Calculated properties

gas-phase reaction Te(NHMe)2 → TeH(NHMe) + HN=CH2 by PBE0-D3(BJ) (remark: not checked against measurements) => reaction enthalpy ΔH_r at T = 298 K 94.1 kJ mol⁻¹, ΔS of reaction at T = 298 K and p = 1 bar 167 J/(mol K)
gaseous TiCl3(OCH2CF3)⁻, doublet, anion of: trichloro(2,2,2-trifluoroethoxo)titanium by ωB97X-D3(BJ) => largest chlorine–titanium–oxygen bond angle 120 deg
CHF3 adsorbed on bare CoSi2(111), ending in a Si-Co-Si trilayer, coverage 0.91 per nm², intact by vdW-DF2 (remark: not checked against measurements) => adsorption energy (negative if bound) -0.17 eV
Cu (Fm-3m), Al_Cu-O_i pair, 108-site supercell, pair separation 3.24 Å, 3 common host neighbors, O coordinated by 6 Cu by RPBE on rescaled r2SCAN geometries (remark: not checked against measurements) => binding energy of the complex (positive if association is favoured) -0.042 eV
W(CH3C(CH2)(CH3)N) adsorbed on Si-terminated tetragonal WSi2(112) by optB88-vdW//rev-vdW-DF2 (remark: the same calculation in rev-vdW-DF2 missed its lab check) => E_f (vs. W(s), CH4(g), NH3(g), H2(g)) 2.63 eV
5-layer stack of WS2 in AbA CaC AbA BaB AcA stacking, stacking written from the bottom layer up, anion sites capitalized by rev-vdW-DF2 (remark: not checked against measurements) => V_2 − V_1 (mean electrostatic potential at each layer's atoms, layers numbered from the bottom) 68.5 mV, V_3 − V_2 (mean electrostatic potential at each layer's atoms, layers numbered from the bottom) -60.8 mV, V_4 − V_3 (mean electrostatic potential at each layer's atoms, layers numbered from the bottom) -0.7 mV, V_5 − V_4 (mean electrostatic potential at each layer's atoms, layers numbered from the bottom) -68.3 mV
gas-phase dissociative ionization e⁻ + TeHPh → TeH⁺ + Ph + 2 e⁻ by r2SCAN-D4//ωB97X-D3(BJ) (remark: not checked against measurements) => thermochemical reaction threshold ΔE(0 K) 11.51 eV
C (Fd-3m), C primary knock-on atom (PKA), struck atom bonded to 4 C, 46.9 eV transferred, single event, 184 atoms per cell, 0 K, initial momentum along [0.69 1 -0.38], 54° off the direction to a bonded atom, C lying 4.3 Å downrange at a lateral offset of 0.8 Å by PBEsol on r2SCAN geometries (remark: not checked against measurements) => max. PE over trajectory frames (perfect lattice taken as zero) 36.07 eV
N2H4 adsorption complex on clean Ru(0001), molecular adsorption, coverage 0.99 nm⁻² by r2SCAN+rVV10 => Bader net charge on the adsorbed molecule or its fragments 0.18 e, change in work function on adsorption (ΔΦ) -1.40 eV
NbPS (Immm), r2SCAN structure, axes a < b < c by r2SCAN+SOC + Boltzmann transport with a constant mean free path (remark: not checked against measurements) => transverse orbital magnetoresistance Δρ/ρ at Bλ = 100 T nm (averaged over three axes) 1.2 %, transverse orbital magnetoresistance Δρ/ρ at Bλ = 1000 T nm (averaged over three axes) 45 %, three-axis-averaged longitudinal orbital magnetoresistance at Bλ = 100 T·nm 0.33 %, three-axis-averaged longitudinal orbital magnetoresistance at Bλ = 1000 T·nm 9.9 %
gas-phase dissociative ionization e⁻ + SiCl(NMe2)2 → Si(NMe2)2⁺ + Cl + 2 e⁻ by B2GP-PLYP-D3(BJ)//ωB97X-D3(BJ) (remark: not checked against measurements) => thermochemical reaction threshold ΔE(0 K) 10.27 eV
amorphous InGaZnO4 (a-InGaZnO4), Ga atom (bonded to 6 O; 3.91 Å from the defect) at an O vacancy holding one H (charge +1; as H on metal; the missing O was bonded to 3 In and 1 Ga; nearest metals In at 1.9 Å, In at 2.1 Å, Ga at 2.4 Å, In at 2.4 Å and Ga at 3.3 Å) by LAK on r2SCAN geometries (remark: such values missed their lab check; a learned potential made the glass; includes a lasting rearrangement of the glass) => ⁷¹Ga quadrupole coupling C_Q (eQV_zz/h) 20.8 MHz
three-coordinate Ge site (all three neighbors Si) close to the interface in SiO2-covered unstrained Si0.75Ge0.25(001), 0.5 Å into the Si0.75Ge0.25 from interface 2, total charge +1, reaction: Ge-H + H in a bond of the channel → bare Ge + H2 by HISS (remark: one path at one site in one model; the same calculation in HSE06 missed its lab check) => transition state energy (E_TS) with respect to the isolated neutral DB, gaseous H2 and a hole at the Si0.75Ge0.25 valence band edge 0.89 eV, product-state energy referenced to the neutral dangling bond alone, gaseous H2 and a hole at the valence band edge of Si0.75Ge0.25 0.05 eV
Mo (Im-3m), Sn on Mo's site at the top of the slip by 1/2[1-11] on (110) by r²SCAN => Q_Bader(Sn), site nearest the fault plane -0.25 e, shortest interatomic distance from Sn at the site adjacent to the fault plane (closest site) 2.788 Å, Bader charge on Sn in the bulk-like region far from the fault -0.23 e, distance between Sn and its closest neighboring atom, far from the fault 2.801 Å, relaxation volume far from the fault 4.0 Å^3
amorphous indium gallium zinc oxide with an atomic ratio of In:Ga:Zn = 5:1:3, O atom (bonded to 3 In and 1 Zn; 3.40 Å from the defect) at interstitial H (charge +1; as a hydroxyl; nearest metals In at 2.5 Å, In at 2.7 Å, Zn at 2.8 Å, In at 2.9 Å and In at 3.0 Å) by r²SCAN (remark: such values missed their lab check; a learned potential made the glass) => ¹⁷O quadrupole coupling constant (C_Q) 1.47 MHz, asymmetry parameter η of the electric field gradient tensor 0.59
9R Li (R-3m) by LAK (remark: not checked against measurements) => total Fermi surface area, summed over both spins 30.9 Å⁻², average Fermi velocity 9.49 ×10⁵ m/s, DOS at E_F 0.456 states/(eV atom)